## orthorhombic intermetallic ScPtAuCu in Pmmm, +2.25% biaxial strain in the (001) plane, other dimensions held
HSE results
density of states N(E) averaged over approximately EF ± 0.2 eV: 0.466 states/eV per atom
mean carrier speed at the Fermi energy: 5.721 10⁵ m/s

## tetragonal cadmium mercury oxide CdHgO2 in I-42d
r²SCAN results
formation energy: -0.70 eV per atom

## monoclinic SnCo2SeS2 in C2/m
PET-OMat-S (machine-learned potential) results
Voigt–Reuss–Hill shear modulus: 34.23 GPa
modulus of elasticity (Hill average): 88.03 GPa
isotropic Poisson ratio (VRH): 0.286
longitudinal sound speed in the polycrystalline material: 4.342 km/s
transverse acoustic velocity vT in polycrystalline form: 2.377 km/s
θD from the mean sound velocity: 304.8 K

## hexagonal yttrium cobalt boride YCo3B2 in P6/mmm
r²SCAN results
theoretical band-gap energy: 0.00 eV
experiment: band gap 0 eV (a metal, no gap)